| formula | symmetry | case | method | remark | result |
|---|---|---|---|---|---|
| Zr6ON2 | Pnnm | (112) surface | r2SCAN | - | surface energy per unit area 1.88 J/m² |
| Ga4Al2O9 | C2/m | - | r2SCAN | - | incompressibility 190 GPa |
| Nb₁₅PtC₈ | Cm, #8 | - | r2SCAN | - | magnetic moment per atom 0.00 μB per atom |
| BiGaO₃ | Pcca, #54 | - | r²SCAN+rVV10 | - | elongation of the Wulff polyhedron 1.07; Wulff shape flatness 1.02; fraction of the Wulff shape covered by the predominant {hkl} family 23 %; average surface energy of the equilibrium crystal shape 0.87 J/m²; energy of formation of a 5 nm nanocrystal -1.646 eV/atom; sphericity of the equilibrium crystal shape 0.92 |
| MnZrI₆ | P3̄1c, #163 | - | r²SCAN+rVV10 | - | max. atomic moment 4.52 Bohr magnetons; saturation magnetic polarisation J_s 0.00 T; FM stabilisation energy against the most favourable competing order -1 meV per magnetic atom |
| Lu₆WO₁₂ | R3̄, #148 | - | r2SCAN | - | enthalpy of formation -3.58 eV/atom |
| Mg₆FeO₈ | Fm3̄m, #225 | - | r²SCAN+U | - | mean atomic volume 9.7 Å³/atom |
| Pd₇Ag₂ | P3̄1m, #162 | - | r²SCAN+rVV10 | - | computed E_gap 0.00 eV |
| TiMoN₂ | P6̄m2, #187 | - | r2SCAN | - | crystal density 7.35 g/cm3; atomization energy per atom 6.05 eV/atom; total density of states (TDOS) at E_F 0.443 per eV per atom |
| CsSbSe₂ | P2₁/c, #14 | - | r²SCAN+rVV10 | - | enthalpy of formation -0.85 eV/atom |
| Zn₁₆PSe₁₅ | Cm, #8 | - | r²SCANh | - | magnetic moment per atom 0.00 μB per atom |
| InAlSb₂ | I4̄2d, #122 | (1 1 0) surface plane | r2SCAN | on (110), next to Al and Sb | E_a(H₂(g) dissociative adsorption, r2SCAN) 0.951 eV; H₂ dissociated-state energy with the fragments next to each other (r2SCAN meta-GGA) 0.34 eV; transition-state energy E_TS for dissociative adsorption of H₂ (r²SCAN) 0.95 eV |
| Cs₂(OH)Cl | P2₁/m, #11 | - | HSE06 | - | computed lowest direct bandgap 5.63 eV; computed band-gap energy (incl. SOC) 5.62 eV |
| CaLaMgTaO₆ | Pc, #7 | - | r²SCAN+rVV10, without spin-orbit coupling, over all directions | - | conduction-band effective mass 2.52 m_e |
| CeRh₃B₂ | P6/mmm, #191 | (213̄1) surface plane | r2SCAN | - | surface energy per unit area 1.91 J/m² |
| Fe₅₃Ni | R32, #155 | - | r2SCAN | - | enthalpy of formation 0.14 eV/atom |